{"compound": "WAlO₅", "space_group": "P4̄2₁m", "method": "r²SCAN+rVV10", "calculated band gap [eV]": 0.0}
{"compound": "Sn₂Zn₃Cs₂", "space_group": "R3̄m", "method": "r2SCAN meta-GGA", "net magnetic moment μ [Bohr magnetons per atom]": 0.0}
{"compound": "NbZrSe", "space_group": "P4/nmm", "method": "r2SCAN meta-GGA", "compression modulus [GPa]": 61}
{"compound": "Ni4Pd5Cu", "space_group": "P4/m", "method": "r2SCAN meta-GGA", "net magnetic moment μ [Bohr magnetons per atom]": 0.5}
{"compound": "Au₂Ta₂Ge", "space_group": "Cmcm", "method": "r2SCAN meta-GGA", "ΔH_f [eV atom⁻¹]": 0.0}
{"compound": "AlGaPtO₅", "space_group": "Cc", "method": "r2SCAN meta-GGA", "ΔH_f [eV atom⁻¹]": -1.9}
{"compound": "AlGa₄Cu₃V₁₂N₄(32̄1̄2) slab", "space_group": "R3", "method": "r2SCAN meta-GGA", "surface energy [J/m2]": 2.6}
{"compound": "Co2NbIn", "space_group": "Fm-3m", "method": "r2SCAN meta-GGA", "largest atomic magnetic moment [μ_B]": 1.23, "saturation magnetic polarisation J_s [T]": 0.40, "magnitude of the spin polarisation P at the Fermi energy [%]": 95, "ferromagnetic stabilization energy relative to the lowest competing magnetic order [meV per magnetic atom]": 29}